DFT results

When Hf0.58Si0.27Ti0.15Ox glass is calculated with r2SCAN with HSE06's shift (remark: a learned potential made the glass), the computed Tauc gap is 4.24 eV and the refractive index at 633 nm is 1.954.
We ran r2SCAN with HSE06's shift on amorphous Zr39La31Al30 oxide (remark: a learned potential made the glass) and found that its computed Tauc gap is 5.38 eV and its refractive index at 633 nm is 2.005.
We ran a learned potential on amorphous Si oxynitride with 36% N and found that its density is 2.584 g/cm³, its number density is 77.68 atoms/nm³ and its mean coordination of the cations is 3.997.
When glassy Mo0.58Ti0.16Al0.14Nb0.12 is calculated with r²SCAN (remark: a learned potential made the glass), the density is 7.945 g/cm³, the mean coordination is 12.7, the mean bond length is 2.879 Å and the formation energy is 0.0881 eV/atom.